DFT results

formula & symmetry & system & functional & lowest ω_opt(Γ) (< 0 if imaginary) [cm^-1] \\
\hline
InGaS2 & R3m & -0.5% uniaxial strain along [0001] & rVV10 & 23.59 \\